* Mn2TaAl (space group Fm-3m): DFT (r2SCAN) mean Bader basin volume (Mn) 14.8 Å³, mean Bader basin volume (Ta) 17.0 Å³, mean Bader basin volume (Al) 11.4 Å³
* RhNb8Si2Sb4 (space group I-42m, tetragonal): DFT (r2SCAN) mean Bader basin volume (Nb) 15.6 Å³, mean Bader basin volume (Rh) 20.4 Å³, mean Bader basin volume (Si) 15.5 Å³, mean Bader basin volume (Sb) 23.9 Å³
* SnYCsI6 (space group P312, trigonal): r2SCAN+rVV10 mean Bader basin volume (Cs) 41.6 Å³, mean Bader basin volume (Y) 16.1 Å³, mean Bader basin volume (Sn) 25.1 Å³, mean Bader basin volume (I) 55.8 Å³
* Pt3IrGe4 (space group Pm, monoclinic): DFT (r2SCAN) mean Bader basin volume (Ir) 18.6 Å³, mean Bader basin volume (Pt) 19.0 Å³, mean Bader basin volume (Ge) 13.4 Å³
* C16H14N2O10 (space group P-1, triclinic): r2SCAN+rVV10 mean Bader basin volume (C) 8.7 Å³, mean Bader basin volume (H) 3.7 Å³, mean Bader basin volume (O) 17.3 Å³, mean Bader basin volume (N) 14.2 Å³
* Zr8Fe2Rh (space group C2/m): DFT (r2SCAN) mean Bader basin volume (Zr) 18.1 Å³, mean Bader basin volume (Fe) 22.2 Å³, mean Bader basin volume (Rh) 28.8 Å³
* Ga3IrRhNiTi3 (space group P-6, hexagonal): DFT (r2SCAN) mean Bader basin volume (Ti) 9.8 Å³, mean Bader basin volume (Ni) 14.3 Å³, mean Bader basin volume (Rh) 20.3 Å³, mean Bader basin volume (Ir) 22.2 Å³, mean Bader basin volume (Ga) 14.7 Å³
* Y3PtGa3 (space group C2/m): DFT (r2SCAN) mean Bader basin volume (Y) 16.9 Å³, mean Bader basin volume (Pt) 27.9 Å³, mean Bader basin volume (Ga) 25.3 Å³
* C18H15ClN4O2 (space group P-1): r2SCAN+rVV10 mean Bader basin volume (C) 9.9 Å³, mean Bader basin volume (H) 5.1 Å³, mean Bader basin volume (O) 17.5 Å³, mean Bader basin volume (N) 14.5 Å³, mean Bader basin volume (Cl) 32.9 Å³
* Ru10MnNb5B4 (space group P4/m, tetragonal): DFT (r2SCAN) mean Bader basin volume (Nb) 12.7 Å³, mean Bader basin volume (Mn) 10.4 Å³, mean Bader basin volume (Ru) 15.8 Å³, mean Bader basin volume (B) 7.2 Å³
* Rb3Sb2Br9 (space group P-3m1): r2SCAN+rVV10 mean Bader basin volume (Rb) 31.9 Å³, mean Bader basin volume (Sb) 19.7 Å³, mean Bader basin volume (Br) 40.2 Å³
* ordered Mg0.5Zn0.5Al2 (space group Cmc21, orthorhombic): DFT (r2SCAN) mean Bader basin volume (Mg) 5.9 Å³, mean Bader basin volume (Zn) 20.0 Å³, mean Bader basin volume (Al) 18.5 Å³
* Pt2Pd2Fe3 (space group C2/m, monoclinic): DFT (r2SCAN) mean Bader basin volume (Fe) 10.6 Å³, mean Bader basin volume (Pd) 14.9 Å³, mean Bader basin volume (Pt) 18.4 Å³
* InAu6Sc (space group C2/m, monoclinic): DFT (r2SCAN) mean Bader basin volume (Sc) 10.2 Å³, mean Bader basin volume (Au) 19.9 Å³, mean Bader basin volume (In) 15.7 Å³
* Ag2MgLa3 (space group P4/mmm, tetragonal): DFT (r2SCAN) mean Bader basin volume (La) 27.5 Å³, mean Bader basin volume (Mg) 28.1 Å³, mean Bader basin volume (Ag) 31.7 Å³
* Ca2Si5N8 (space group P21, monoclinic): DFT (r2SCAN) mean Bader basin volume (Ca) 13.4 Å³, mean Bader basin volume (Si) 3.2 Å³, mean Bader basin volume (N) 16.7 Å³
* Ca3Ni4Al7 (space group C2/m): DFT (r2SCAN) mean Bader basin volume (Ca) 13.0 Å³, mean Bader basin volume (Ni) 26.0 Å³, mean Bader basin volume (Al) 13.8 Å³
* δ-germanium(IV) sulfide (space group I41/acd, tetragonal): r2SCAN+rVV10 mean Bader basin volume (Ge) 12.8 Å³, mean Bader basin volume (S) 29.5 Å³
* SnCuAs2 (space group Pmn21, orthorhombic): DFT (r2SCAN) mean Bader basin volume (Cu) 15.7 Å³, mean Bader basin volume (Sn) 25.0 Å³, mean Bader basin volume (As) 27.1 Å³
* NaSr4Sb3O12 (space group P21/c): DFT (r2SCAN) mean Bader basin volume (Na) 6.9 Å³, mean Bader basin volume (Sr) 16.3 Å³, mean Bader basin volume (Sb) 9.1 Å³, mean Bader basin volume (O) 14.0 Å³
* RhZr3O (space group Cmcm, orthorhombic): DFT (r2SCAN) mean Bader basin volume (Zr) 15.6 Å³, mean Bader basin volume (Rh) 26.1 Å³, mean Bader basin volume (O) 11.1 Å³
* Ag3Al4 (space group Imm2): DFT (r2SCAN) mean Bader basin volume (Ag) 19.8 Å³, mean Bader basin volume (Al) 13.8 Å³
* Cd2KP3O10 (space group P21/m, monoclinic): DFT (r2SCAN) mean Bader basin volume (K) 19.6 Å³, mean Bader basin volume (Cd) 14.4 Å³, mean Bader basin volume (P) 2.9 Å³, mean Bader basin volume (O) 15.2 Å³
* PuBi2K3S6 (space group C2/m, monoclinic): r2SCAN+rVV10 mean Bader basin volume (K) 20.9 Å³, mean Bader basin volume (Bi) 22.2 Å³, mean Bader basin volume (Pu) 20.9 Å³, mean Bader basin volume (S) 32.3 Å³
* delafossite AlAuO2 (space group R-3m, rhombohedral): DFT (r2SCAN) mean Bader basin volume (Au) 17.7 Å³, mean Bader basin volume (Al) 3.3 Å³, mean Bader basin volume (O) 11.8 Å³
* C28H28CoN2O6 (space group P-1, triclinic): r2SCAN+rVV10 mean Bader basin volume (N) 11.3 Å³, mean Bader basin volume (H) 6.1 Å³, mean Bader basin volume (Co) 8.8 Å³, mean Bader basin volume (C) 9.8 Å³, mean Bader basin volume (O) 14.9 Å³
* Ba3ZnB5O10(PO4) (space group Pmn21): DFT (r2SCAN) mean Bader basin volume (Ba) 24.1 Å³, mean Bader basin volume (Zn) 10.1 Å³, mean Bader basin volume (B) 1.4 Å³, mean Bader basin volume (P) 2.8 Å³, mean Bader basin volume (O) 15.0 Å³
* VBr3F6 (space group P-1, triclinic): r2SCAN+rVV10 mean Bader basin volume (V) 5.7 Å³, mean Bader basin volume (Br) 29.8 Å³, mean Bader basin volume (F) 14.8 Å³
* Bi5Au2Sr4 (space group P2/m, monoclinic): r2SCAN+rVV10 mean Bader basin volume (Sr) 20.0 Å³, mean Bader basin volume (Au) 30.2 Å³, mean Bader basin volume (Bi) 40.4 Å³
* Sr7Y6SF30 (space group R-3): DFT (r2SCAN) mean Bader basin volume (Sr) 15.9 Å³, mean Bader basin volume (Y) 11.6 Å³, mean Bader basin volume (S) 24.3 Å³, mean Bader basin volume (F) 12.9 Å³
* Au4Hf3 (space group I4/mmm, tetragonal): DFT (r2SCAN) mean Bader basin volume (Hf) 15.3 Å³, mean Bader basin volume (Au) 21.4 Å³
* In2Ag4Ba (space group I4/mcm, tetragonal): DFT (r2SCAN) mean Bader basin volume (Ba) 29.0 Å³, mean Bader basin volume (Ag) 21.9 Å³, mean Bader basin volume (In) 24.6 Å³